Simulation summary

Q: What does r2SCAN give for Sn$_2$PbSrO$_6$ (I$\bar{4}$2m) (biaxially strained by +1.5% in the (100) plane)?
A: The strong optical absorption onset E$_{onset}$ at 10 μm⁻¹ is 3.971 eV, the reflectance (589 nm) is 15.21 %, the 589 nm refractive index is 2.278, the imaginary part of the refractive index at 589 nm is 0.000, the 193 nm refractive index is 2.114 and the imaginary part of the refractive index at 193 nm is 0.983.

Q: What does r2SCAN+D3(BJ) give for GeGaPSe (P3m1)?
A: The volume per atom is 23.1 Å³ per atom.

Q: What does PBEsol give for PdAg2Se (Cmcm)?
A: The lowest zone-center optical phonon frequency (negative if imaginary) is -44.00 cm⁻¹.

Q: What does r2SCAN give for AlCu$_3$Ni (I4mm)?
A: The density of electronic states g(E) within roughly 0.2 eV on either side of the Fermi level is 0.419 states/eV per atom.

Task: estimate the rev-vdW-DF2 result for Sn2WMoS8 (P3m1) (-0.5% uniaxial strain along [1-100]) (remark: doubtful: the cells may differ in a second way, such as a distortion that only some of them made, so their differences needn't come from the stated change).
Answer: E$_{strain}$ -0.155 meV atom⁻¹

Task: estimate the PET-OMat-S (machine-learned potential) result for Ag8Al3Ga3 (Pm) (Pm order with 42% unlike pairs).
Answer: energy relative to the Pm ordering with 67% unlike pairs -1.390 meV atom⁻¹

Q: What does r2SCAN give for Sn$_2$Rh (Fm$\bar{3}$m)?
A: The single-crystal elastic constant C44 is 32.24 GPa, the isotropic Poisson ratio (VRH) is 0.364, the longitudinal acoustic velocity (polycrystalline average) is 4.243 km s⁻¹, the speed of sound (shear waves, polycrystal) is 1.964 km s⁻¹ and the θ$_D$^el is 237.6 K.

Q: What does HSE06 give for Mo$_2$AgYO$_8$ (P$\bar{3}$m1)?
A: The calculated minimum direct energy gap is 5.074 eV.

Q: What does PBEsol give for Pb3ZrTiSnO9 (Cm) (-1.5% biaxial strain in the (010) plane)?
A: The direction-averaged hole mass m$_h$ (harmonic mean) is 0.656 m₀, the E$_{strain}$ is 4.584 meV atom⁻¹ and the average of the two in-plane principal stresses (tension taken as positive) is -3.398 GPa.

Task: estimate the PBEsol result for NaZnCoH6 (P312).
Answer: volume per atom 9.0 Å³ per atom

Q: What does LDA give for chalcopyrite AlAgSe$_2$?
A: The ΔH$_f$ is -0.57 eV/atom.

Q: What does PBEsol give for Au5Al2 (I4/mmm) (at 2.5 GPa)?
A: The reflectance (589 nm) is 64.19 %, the 589 nm refractive index is 1.777, the imaginary part of the refractive index at 589 nm is 3.484, the 193 nm refractive index is 1.517 and the imaginary part of the refractive index at 193 nm is 1.576.